{"compound": "LaY3Zr4O14", "space_group": "R-3m", "method": "LAK", "remark": "doubtful: it includes the strain energy of another functional's geometry", "energy of formation [eV per atom]": -3.87}
{"compound": "Sb2Se", "space_group": "P-3m1, trigonal", "system": "neutral missing Se atom (6-fold site), 36-atom simulation cell, Se-rich chemical potentials", "method": "SOGGA", "remark": "doubtful: it includes the strain energy of another functional's geometry", "defect formation energy [eV]": 2.15}
{"compound": "Cd6S5Se", "space_group": "C2, monoclinic", "method": "r²SCAN50", "computed widest gap near the Fermi level [eV]": 4.563, "computed gap between filled and empty levels [eV]": 4.563}
{"compound": "ordered TiPdIn0.5Ga0.5", "space_group": "P-6m2, hexagonal", "system": "Mn replacing Ti, 1 out of 12", "method": "SevenNet-l3i5 (machine-learned potential)", "substitution energy [eV]": 0.59}
{"compound": "Ti3InN2", "space_group": "P63/mmc", "system": "neutral N vacancy, 48-atom cell", "method": "HSE06 hybrid DFT", "density of states within about 0.4 eV of the Fermi level [states/eV per atom]": 0.397}
{"compound": "RbWCl6", "space_group": "R-3m", "method": "SevenNet-0 (machine-learned potential)", "remark": "doubtful: it relaxed to a cell whose proportions differ from the given one's by over 8%", "volume [Å³ per atom]": 32.3}
{"compound": "Ba2Ti3Se8", "space_group": "C2/m", "method": "r2SCAN meta-GGA", "energy of formation [eV per atom]": -1.57}
{"compound": "scheelite-type barium tungstate", "space_group": "I4_1/a, tetragonal", "system": "Lu replacing Ba, 1 out of 4", "method": "LDA+U", "remark": "doubtful", "net spin moment of the cell [μB]": 0.410, "largest spin moment on one atom [μB]": 0.253}
{"compound": "indium aluminum nitride InAl2N3", "space_group": "Cm, monoclinic", "method": "DFT-LDA", "remark": "doubtful: it includes the strain energy of another functional's geometry", "energy of formation [eV per atom]": -1.16}
{"compound": "CuDyOSe", "space_group": "P4/nmm, tetragonal", "method": "rMS-RPBEl", "remark": "not the ground state", "density of states within about 0.2 eV of the Fermi level [states/eV per atom]": 0.811, "spin polarisation near the Fermi level [%]": -88.47, "largest spin moment on one atom [μB]": 4.730}
{"compound": "zirconium cobalt silicide ZrCoSi", "space_group": "P4/nmm, tetragonal", "method": "DFT (PBEsol)", "lowest optical phonon at the zone centre (negative if imaginary) [cm⁻¹]": 145.7}
{"compound": "W4MoO12", "space_group": "I4/mmm", "system": "V substituting for W, 1 in 8", "method": "DFT (PBEsol)", "density of states within about 0.4 eV of the Fermi level [states/eV per atom]": 0.349, "spin polarisation near the Fermi level [%]": 0.34, "largest spin moment on one atom [μB]": 1.034}